DFT results

| crystal | functional | base-10 logarithm of the forward reaction rate constant in s⁻¹ at 200 °C | base-10 logarithm of the forward reaction rate constant in s⁻¹ at 300 °C | base-10 logarithm of the forward reaction rate constant in s⁻¹ at 400 °C | log10(k_rev/s⁻¹) at 300 °C, per site at unit coverages |
|---|---|---|---|---|---|
| surface decomposition of SiHBr* to SiBr* + H* on the Si termination of TiSi2(111) in the C54 phase | harmonic transition-state theory on RPBE//rev-vdW-DF2 | 6.2 | 7.4 | 8.3 | 9.3 |